Computed values

substrate-free HfO₂ film 6 cation layers thick, cut parallel to the (101) plane of the tetragonal P42/nmc crystal, indexed on a 3.6 × 3.6 × 5.2 Å cell, bare, doped with 1 La for Hf and 1 F for O per 45 Å² cell, dopants in the second cation layer | r2SCAN on r2SCAN+rVV10 geometries (remark: the same calculation in r2SCAN+rVV10 missed its lab check; the doped film is only metastable; the doped film is only metastable with the dopants in the middle) | segregation energy relative to the film center (negative if favorable) -0.530 eV per La
anatase TiO₂ supercell of 8 formula units with 2 V substituting for Ti and 2 N for O, space group P21, fully optimized lattice, most stable atomic arrangement found, axes referred to ideal anatase with a ≤ b | r2SCAN+rVV10 (remark: not checked against measurements; the cell is polar, so this may be a frozen ferroelectric's response; includes local shifts around the defects) | ionic polarisation (point-charge model, formal valences) 11.0 μC cm⁻²
gaseous trimethylgallium (GaMe3), Ga atom (bonded to 3 C), gas phase, single molecule | r2SCAN on r2SCAN+rVV10 geometries | ground-state QTAIM charge of Ga 1.25 e | Bader charge of Ga with the core hole (hole charge included) 1.52 e
gaseous iPrCpH, name: 1-isopropylcyclopentadiene | CCSD(T)//ωB97X-D3(BJ) | first vertical ionization energy 8.26 eV | adiabatic IP 8.01 eV
cubic BAs, C dopant on an As site (C_{As}), ground-state configuration in each charge state | HSE (remark: not checked against measurements) | one third of the trace of the isotropic elastic dipole tensor, Tr(P)/3, in the -1 charge state with the Fermi energy at the valence-band edge (positive if the defect expands the lattice) -15.5 eV
Ta(CH₃)F₄(a) → TaF₄(a) + CH₃(a) at the Al-terminated Al₃Ta(110) surface | RPBE//rev-vdW-DF2 | reaction barrier measured from the adsorbed reactant 0.19 eV
La/Ta co-substituted Pca2₁ ZrO₂ (La on 12.5% of cation sites, Ta on 12.5% of cation sites), stress-free, Zr₂₄La₄Ta₄O₆₄ SQS supercell, one configuration | r2SCAN+rVV10 (remark: the polar phase is strongly distorted) | average clamped static dielectric constant 37.9 | static dielectric constant along the long a axis at fixed strain 23.0 | static relative permittivity εr along the b axis at constant strain 36.8 | polar-axis (c) static dielectric constant, strain-clamped 54.1
CH₃CHC(O)CHCHC on Rh(211) | rev-vdW-DF2 | net QTAIM charge on the adsorbate -0.79 e | work function change upon adsorption at one adsorbate per 1.07 nm² -0.41 eV | harmonic ν_max of the adsorbate 3009 cm^-1
amino-functionalized (001) facet of monoclinic-phase HfO₂, carrying 3.8 NH₂ bridges and 3.8 OH bridges per nm², Br atom (bonded to Hf of the surface; accepting an H bond from N, accepting 2 H bonds from O) of reacted HBr (split into Br (on Hf) and H (on O)), adsorption density 0.95 nm⁻² | r2SCAN on r2SCAN+rVV10 geometries (remark: the surface is metastable, as it has a lower form; other products may be lower) | ground-state QTAIM charge of Br -0.71 e | Bader charge of Br with the core hole (hole charge included) 0.06 e | gain in QTAIM electron population of the adsorbate due to the core hole (exaggerates the charge transfer) 0.23
reaction Ni(dmap)2* → Ni(dmap)* + dmap* on Ni/Si-terminated NiSi(111), dmap: 1-dimethylamino-2-propoxide | optB88-vdW//rev-vdW-DF2 (remark: this method puts whole depositions too far uphill) | reaction energy for separately adsorbed reactants and products -3.15 eV
hydrogen interstitial defect in amorphous In-Ga-Zn oxide of metal composition In:Ga:Zn = 2:1:2, sample #2 (161 atoms), Fermi level at the CBM, relative to ½H₂ | HISS (remark: a learned potential made the glass; not checked against measurements; includes a lasting rearrangement of the glass) | most-stable-site formation energy (charge -1, OH plus two adjacent trapped electrons) -0.20 eV
2H-WSe₂, Sc dopant on a W site (Sc_{W}) | HSE (remark: less sure for a partly filled d or f shell; not checked against measurements) | acceptor ionization energy (0/-) 0.41 eV | Ec − ε(0/-) 1.10 eV | ε(-/2-) − Ev 0.87 eV | Ec − ε(-/2-) 0.65 eV
wurtzite Al0.67Sc0.33N with Mg on 6.25% of the cation sites and compensating vacancies on 2.08% of the N sites, stress-free, one quasi-random Al29Sc16Mg3N47 cell, uniform polarization reversal through the layered hexagonal structure | r²SCAN (remark: the same calculation in r2SCAN+rVV10 missed its lab check; real films switch at far lower fields) | ideal coercive field from the steepest point of the switching energy profile, forward 12.2 MV/cm | intrinsic coercive field from max. dE/dP along the path, backward switching 11.3 MV/cm
amorphous SiO₂ surface bearing 4.1 OH groups per nm², tetrakis(dimethylamido)hafnium adsorbed on a full inhibitor layer of methanesulfonic acid (bound by MeSO3H + OH* → CH3SO3* + H2O; 3.4 per nm²), 1.45 nm² surface unit cell | HSE06-D3(BJ)//r2SCAN+rVV10 (remark: not checked against measurements; one patch of a glass that a learned potential made; the adsorbed precursor has a lower state, perhaps behind a barrier; the slab has a lower form) | molecular adsorption energy, E(surface + molecule) − E(surface) − E(molecule) -0.88 eV
gas-phase ion-pair formation e⁻ + α-terpinene → C10H15⁺ (SMILES C[C](C)C1=CC=C(C)CC1) + H⁻ + e⁻, parent molecule: 1-isopropyl-4-methyl-1,3-cyclohexadiene | r2SCAN-D4//ωB97X-D3(BJ) (remark: not checked against measurements) | 0 K thermochemical limit for the reaction 8.36 eV
Cl/Si₀.₅Ge₀.₅(100)-(2×1) (two Cl per dimer, one on each atom), Si2H6 adsorbed, 1.22 nm² surface unit cell | optB88-vdW//r2SCAN+rVV10 (remark: not checked against measurements; a lower, reacted state exists; one random arrangement of the alloy) | molecular adsorption energy, E(surface + molecule) − E(surface) − E(molecule) -0.33 eV
LaAg₃Al₂ [P6/mmm, #191], r²SCAN geometry | r2SCAN + SOC + Boltzmann transport with a constant relaxation time (remark: the same calculation in r2SCAN missed its lab check on Hall coefficients for a constant mean free path) | ordinary Hall coefficient for B ∥ a and ωcτ ≪ 1 at 295 K (RH < 0 for electrons) 0.111 ×10⁻¹⁰ m³/C | ordinary weak-field Hall coefficient at 295 K with the field along the c axis (negative for electron-like carriers) 5.40 ×10⁻¹⁰ m³/C | ordinary ⟨RH⟩ (295 K, B → 0, orientation average) 1.87 ×10⁻¹⁰ m³/C
a single Zr adatom on bare TiN(100) | RPBE (remark: the same calculation in r2SCAN+rVV10 missed its lab check on metal adatoms; the program warned about an electronic state) | atomic adsorption energy with respect to the isolated atom (negative means binding) -3.026 eV
ZnO (wurtzite), Cd content 50% of cation sites, 0 GPa, Zn₂₄Cd₂₄O₄₈ quasirandom supercell, single configuration, one polar domain | r²SCAN (remark: not checked against measurements; the gap is narrow, which makes responses unsure) | stiffness coefficient C11 164 GPa | stiffness coefficient C12 113 GPa | stiffness coefficient C13 102 GPa | stiffness coefficient C33 149 GPa | stiffness coefficient C44 26 GPa
the gas-phase ion-pair formation e⁻ + IrHF3 → IrHF2⁺ + F⁻ + e⁻ | B2GP-PLYP-D3(BJ)//ωB97X-D3(BJ) (remark: not checked against measurements) | 0 K thermochemical limit for the reaction 9.83 eV
CH3OH adsorbed on Co(0001) | rev-vdW-DF2 | minimum adsorbate–surface O–Co distance 2.15 Å | intra-adsorbate C–H bond length 1.10 Å | intra-adsorbate C–O bond length 1.45 Å | intra-adsorbate O–H bond length 0.98 Å
4H-SiC [P63mc], S on C's site next to Ti on Si's site, 4H polytype, charge 0, C3v symmetry, atom: the defect's S, with 3 Si and 1 Ti as neighbours | PBEsol at r2SCAN's lattice | highest local vibrational mode (LVM) frequency with only this atom allowed to move 394 cm^-1
supported Mo_6 cluster on bare α-MoO₃(010), most stable 3D or vertical isomer | r2SCAN+rVV10 (remark: an atom lies within the surface) | shortest Mo-Mo distance in the cluster 2.39 Å | shortest bond length to surface O 1.94 Å | net atomic charge summed over the cluster, Bader method 6.59 e | Σm_Hirshfeld over the cluster atoms (spin only) 0.0 μB | adhesion energy relative to the free cluster frozen in its supported geometry (positive = bound) 18.85 eV
amorphous InGaZnO_x (In/Ga/Zn molar ratio 5/1/6), Zn atom (neighbours O at 1.96, 1.99, 2.08 and 2.17 Å; H at 1.68 Å; nearest metal In at 2.96 Å; 1.68 Å from the defect) at interstitial H (charge 0; as H on metal; nearest metals Zn at 1.7 Å, Zn at 2.0 Å, Zn at 2.5 Å, In at 2.6 Å and Zn at 3.0 Å) | r²SCAN (remark: a learned potential made the glass; the structure isn't a minimum in HSE06; this form is never the stable one in HSE06) | l = 0 component of the spin population in the atom's PAW augmentation sphere -0.008 electrons | p-projected spin density integrated over the atomic PAW sphere -0.002 electrons | d-projected spin population within the atomic PAW sphere 0.078 electrons